Computed values

According to scalar-relativistic MP2, a two-atom system of uncharged F and Ni in free space (lowest electronic state found, relative to the separated-atom limit) (remark: not checked against measurements) has a pair interaction energy at an interatomic distance of 0.9 Å of 49.97 eV, a pair interaction energy at an interatomic distance of 1 Å of 28.00 eV, a pair interaction energy at an interatomic distance of 1.1 Å of 14.64 eV, a pair interaction energy at an interatomic distance of 1.2 Å of 5.770 eV, a pair interaction energy at an interatomic distance of 1.3 Å of 0.534 eV and a pair interaction energy at an interatomic distance of 1.4 Å of -2.427 eV.
According to HSE06, an O vacancy with added H near the interface of amorphous SiO2 on amorphous InGaZnO4 (model 2) (1.3 Å into the amorphous InGaZnO4 from interface 2) (remark: one site in one model) has a net spin moment, q = +1 of 0.00 μB, a shortest bond length of the H atom, to In, charge state +1 of 1.855 Å and an IAO partial charge on H (charge state +1) of -0.33 e.
At the ωB97M-V without VV10//ωB97X-D3(BJ) level, gaseous [Cu(iPr-amd)]2 (name: (N,N'-diisopropylacetamidinato)copper dimer) shows a net dipole moment of 0.00 D.
At the HSE06-D3(BJ)//r²SCAN+rVV10 level, the reaction N-AlMe(OiPr)* + NH2 → N-Al(OiPr)(CH2)* + NH3 (hydrogen abstraction by a radical; following N-H* + AlMe2(OiPr) → N-AlMe(OiPr)* + CH4; the grafted Al is bonded to one N and one NH2 of the surface) on NH₂/H-terminated AlN(101̄0) (one NH₂ per surface Al, one H per surface N) (0.93 nm² surface cell) (remark: not checked against measurements) shows a reaction energy with reactants and products at infinite separation of -0.46 eV, a reaction energy ΔEr before product desorption, referenced to the separated reactants of -0.71 eV and a desorption energy of the gas-phase product of 0.24 eV.